First-principles data

Calculations on a substitutional zinc impurity at the cadmium site in Cd2MnSbO6 [No. 12] (1 in 8) with r2SCAN meta-GGA (remark: not the ground state) yield a net magnetic moment of the simulation cell (spin only) of 16 μB and a maximum spin magnetic moment on a single atom of 3.464 μB.

Calculations on a neutral Te vacancy (next to 3 Cr) in InCr3VTe8 [R3m] (26-atom cell) with HSE06 hybrid DFT yield a net magnetic moment of the simulation cell (spin only) of 22 μB and a maximum spin magnetic moment on a single atom of 3.630 μB.

With r2SCAN meta-GGA, we obtain for a substitutional silicon impurity at the phosphorus site (site 2 of 2) in Al3P2As [No. 4] (1 in 16) (remark: doubtful) a net magnetic moment of the simulation cell (spin only) of 0.250 μB and a maximum spin magnetic moment on a single atom of 0.059 μB.

With r2SCAN meta-GGA, we obtain for a substitutional chromium impurity at the cobalt site in CoPtF6 [No. 148] (1 in 4) a net magnetic moment of the simulation cell (spin only) of 11 μB and a maximum spin magnetic moment on a single atom of 2.702 μB.

Calculations on a neutral P vacancy in CeRu4P12 [Im-3] (34-atom cell) with r2SCAN meta-GGA (remark: doubtful: the moment doesn't fit the electron count, so bands are partly filled on this k-mesh) yield a net magnetic moment of the simulation cell (spin only) of 1.222 μB and a maximum spin magnetic moment on a single atom of 0.724 μB.

Calculations on O substituting for P (site 2 of 2) in Al2NP [P3m1] (1 in 8) with HSE06 hybrid DFT (remark: doubtful) yield a net magnetic moment of the simulation cell (spin only) of 0.000 μB and a maximum spin magnetic moment on a single atom of 0.000 μB.

With DFT (PBEsol), we obtain for a neutral Nb-on-Al antisite in AlNbO4 [P2/c] (48-atom cell) a net magnetic moment of the simulation cell (spin only) of 2 μB and a maximum spin magnetic moment on a single atom of 0.474 μB.

Calculations on a substitutional tantalum impurity at the germanium site in pyrite-type GeN2 (1 in 8) with DFT-LDA yield a net magnetic moment of the simulation cell (spin only) of 0.906 μB and a maximum spin magnetic moment on a single atom of 0.541 μB.